Computed values

Q: What does r2SCAN+rVV10 give for a 5-layer stack of WS2 in AbA BcB CbC BaB AbA stacking (bottom-up stacking notation, uppercase anions) (remark: not checked against measurements)?
A: The energy of the conduction band bottom at 0.53 of the Γ-to-K line with the top-side vacuum level set to zero is -4.126 eV, the CBM weight on layer 1 from the bottom is 15 %, the CBM weight on layer 2 from the bottom is 32 %, the CBM weight on layer 3 from the bottom is 34 %, the CBM weight on layer 4 from the bottom is 15 % and the CBM weight on layer 5 from the bottom is 5 %.